At the r2SCAN level, NaTaO2(TeO3) in C2/m shows a formation energy of -2.15 eV per atom.
According to r2SCAN, TlMg₅ in Cm, #8 (spin-restricted) has a formation energy of 0.00 eV per atom.
According to r2SCAN, Li2Hf2CN2 in R-3m has a formation energy of -1.26 eV per atom.
According to PBE, AuK in Cmcm, #63 has a formation energy of -0.32 eV per atom.
According to r²SCAN+U, Mn₃OF₄ in C2/c, #15 has a formation energy of -2.67 eV per atom.
According to r²SCAN+U, Mn9O8F2 in P2 has a formation energy of -2.03 eV per atom.
According to r2SCAN, SrTlCs₂Br₅ in Pm, #6 has a formation energy of -1.90 eV per atom.
At the PBE level, Sn₃Pt₂PdZr₃ in P3m1, #156 shows a formation energy of -0.94 eV per atom.
At the r2SCAN level, Pd2CuZn in P4/mmm (no spin) shows a formation energy of -0.41 eV per atom.
According to HSE06, CdF in I4/mmm, #139 has a formation energy of -1.62 eV per atom.
According to r²SCAN+U, Co₂Cs₂O₅ in Cm, #8 has a formation energy of -1.21 eV per atom.
According to r²SCAN+D4, NH4GeCl3 in R3m has a formation energy of -0.76 eV per atom.
According to r2SCAN, Ni₂ZnF₆ in P4₂/mnm, #136 has a formation energy of -2.37 eV per atom.
At the r2SCAN level, MnTc₂B₃ in Cmcm, #63 shows a formation energy of -0.43 eV per atom.
According to r2SCAN, double perovskite RuLa₂LiO₆ has a formation energy of -2.71 eV per atom.
At the r²SCAN+U+rVV10 level, CoRbO₂ in P2₁/c, #14 shows a formation energy of -1.36 eV per atom.
According to HSEsol, AlBS₃ in P1̄, #2 has a formation energy of -0.74 eV per atom.
According to r²SCANh, La₃BaNaO₆ in R3̄c, #167 has a formation energy of -3.13 eV per atom.
At the r²SCANh level, KNO in C2/m shows a formation energy of -0.84 eV per atom.
According to HSE06+D3, SnP2S6 in R3 has a formation energy of -0.36 eV per atom.
According to PBE, CrLiTeS in I4₁md, #109 has a formation energy of -0.71 eV per atom.
At the r2SCAN level, BiSnCs₂As in C2/m, #12 shows a formation energy of -0.51 eV per atom.
According to r2SCAN, Co₇FeH in F4̄3m, #216 has a formation energy of 0.02 eV per atom.
According to PBE, YLiSe₂ in P6₃mc, #186 has a formation energy of -1.71 eV per atom.